Within PBEsol, Sr3CuFe2O6 (space group P4/mmm) is found to have a magnetic moment of 0.55 μB per atom.
HfV4S5Se5 (space group P3m1) (at 1 GPa) was studied in vdW-DF-cx, where its magnetic moment equals 0.18 μB per atom.
stannite-type Cu2CoSnS4 was studied in LDA, where its magnetic moment equals 0.19 μB per atom.
Within PBEsol, CoPtNi4Cu2 (space group P3m1, trigonal) (at 2.5 GPa) is found to have a magnetic moment of 0.53 μB per atom.
Co2Si (space group Fm-3m, cubic) was studied in PBE, where its magnetic moment equals 0.16 μB per atom.
PdCo2P2O8 (space group P21/c) was studied in r²SCAN, where its magnetic moment equals 0.61 μB per atom.
Within PBEsol, CoCuIn2 (space group P-6m2, hexagonal) is found to have a magnetic moment of 0.21 μB per atom.
Li2FeO2 (space group P-3m1, trigonal) was studied in vdW-DF, where its magnetic moment equals 0.80 μB per atom.